We ran revTPSS on NiPd2Co2 in R3m and found that its magnetic moment per atom is 0.93 μ_B/atom.
We ran r²SCAN+rVV10 on Co3Cu3Sn2 in R3m and found that its magnetic moment per atom is 0.57 μ_B/atom.